With GGA-PBEsol, we obtain for TiTa₂N₃ (space group P6₃/mmc) a lowest optical phonon at the zone centre (negative if imaginary) of 68.54 cm⁻¹, a resistivity from phonons at 300 K (in the basal plane) of 33.88 μΩ cm, a resistivity from phonons at 300 K (along c) of 62.27 μΩ cm, an electron-phonon coupling constant λ of 0.541 and an electrons' mean free path at 300 K of 3.947 nm. Calculations on Be₂Cd₂SSe₃ (space group P3m1) with GGA-PBEsol yield a lowest optical phonon at the zone centre (negative if imaginary) of 27.39 cm⁻¹. Calculations on AlCo₇ (space group Fm-3m) ([001] axis strained by +1.5%, remaining dimensions unchanged) with MEAM (force field) yield a lowest optical phonon at the zone centre (negative if imaginary) of -60.39 cm⁻¹. With r²SCAN, we obtain for Al₄AsSb₃ (space group Amm2) a lowest optical phonon at the zone centre (negative if imaginary) of 55.59 cm⁻¹, a mean lattice thermal conductivity at 300 K of 42.01 W/(m K) and a mean lattice thermal conductivity at 300 K with a single isotope of each element of 43.38 W/(m K). With GGA-PBEsol, we obtain for ZnTaZr (space group Imma) a lowest optical phonon at the zone centre (negative if imaginary) of 22.91 cm⁻¹. Calculations on CdCaGe (space group P4/nmm) with GGA-PBEsol yield a lowest optical phonon at the zone centre (negative if imaginary) of 85.38 cm⁻¹. Calculations on Ba4NiZn (space group P4/mmm) with r²SCAN yield a lowest optical phonon at the zone centre (negative if imaginary) of 19.17 cm⁻¹. Calculations on CdRb₂Cs₂P₂ (space group R-3m) with r²SCAN yield a lowest optical phonon at the zone centre (negative if imaginary) of 31.54 cm⁻¹, a mean lattice thermal conductivity at 300 K of 0.784 W/(m K), a lattice thermal conductivity across the c axis at 300 K of 0.845 W/(m K), a lattice thermal conductivity along the c axis at 300 K of 0.663 W/(m K) and a mean lattice thermal conductivity at 300 K with a single isotope of each element of 0.786 W/(m K). Calculations on ScSnN (space group P-6m2) with PET-OMat-S (machine-learned potential) yield a lowest optical phonon at the zone centre (negative if imaginary) of -34.02 cm⁻¹. With r²SCAN, we obtain for SrGeF6 (space group Fm-3m) (+2.4% biaxial strain in the (111) plane, other dimensions held) a lowest optical phonon at the zone centre (negative if imaginary) of 48.15 cm⁻¹, a mean electronic relative permittivity of 1.767, a long-wavelength refractive index (mean over directions) of 1.329 and a birefringence (extraordinary less ordinary index) of -0.003. With r²SCAN, we obtain for InZr₂N (space group R3m) a lowest optical phonon at the zone centre (negative if imaginary) of 84.64 cm⁻¹. Calculations on RuSrO₃ (space group I4/mcm) (uniaxially strained by -2% along [001]) with MACE-MPA-0 (machine-learned potential) yield a lowest optical phonon at the zone centre (negative if imaginary) of -74.07 cm⁻¹. With HSE, we obtain for Ga₂O₃ (space group Pbcn) (biaxially strained by -0.5% in the (010) plane) a lowest optical phonon at the zone centre (negative if imaginary) of 138.6 cm⁻¹. With PET-OMat-S (machine-learned potential), we obtain for VPt (space group P4/mmm) (+1% uniaxial strain along [001]) a lowest optical phonon at the zone centre (negative if imaginary) of 163.4 cm⁻¹. With GGA-PBEsol, we obtain for CoInO4 (space group P21/c) (on the lattice of IrInO4) a lowest optical phonon at the zone centre (negative if imaginary) of 59.43 cm⁻¹. Calculations on PtAg3 (space group Pm-3m) (-1% uniaxial strain along [001]) with MACE-MPA-0 (machine-learned potential) yield a lowest optical phonon at the zone centre (negative if imaginary) of 97.08 cm⁻¹. With SevenNet-0 (machine-learned potential), we obtain for Ni₂Ti (space group Cmcm) ([010] axis strained by +2%, remaining dimensions unchanged) a lowest optical phonon at the zone centre (negative if imaginary) of 118.5 cm⁻¹. With HSE, we obtain for PbMgLi₂Se₄ (space group I-4) a lowest optical phonon at the zone centre (negative if imaginary) of 65.29 cm⁻¹. With r²SCAN, we obtain for PbO₂ (space group I4₁/amd) (biaxially strained by +3% in the (100) plane) a lowest optical phonon at the zone centre (negative if imaginary) of 84.05 cm⁻¹. With GGA-PBEsol, we obtain for Ti2Co (space group I4/mcm) a lowest optical phonon at the zone centre (negative if imaginary) of 124.9 cm⁻¹. Calculations on ZrTaCGe (space group P-6m2) with HSE yield a lowest optical phonon at the zone centre (negative if imaginary) of 82.29 cm⁻¹. With SOGGA, we obtain for Zn3SeTe2 (space group P63mc) a lowest optical phonon at the zone centre (negative if imaginary) of 18.02 cm⁻¹. Experimentally, unstrained CdTe (F-43m) has a thermal conductivity of 0.06 W/(cm K) (300 K). Experimentally, unstrained CdTe (sphalerite, F-43m) has a thermal conductivity of 5.85 W/(m K) (300 K). Experimentally, unstrained CdTe (zincblende, F-43m) has a thermal conductivity of 0.06 W/(cm K), or 6 W/(m K). With GGA-PBEsol, we obtain for cubic CdTe (uniaxially strained by +3% along [001]) a lowest optical phonon at the zone centre (negative if imaginary) of 138.9 cm⁻¹, a mean lattice thermal conductivity at 300 K of 6.683 W/(m K), a lattice thermal conductivity across the c axis at 300 K of 6.538 W/(m K), a lattice thermal conductivity along the c axis at 300 K of 6.972 W/(m K) and a mean lattice thermal conductivity at 300 K with a single isotope of each element of 6.843 W/(m K). Calculations on NiIn6 (space group P4/mmm) with GGA-PBEsol yield a lowest optical phonon at the zone centre (negative if imaginary) of 14.93 cm⁻¹.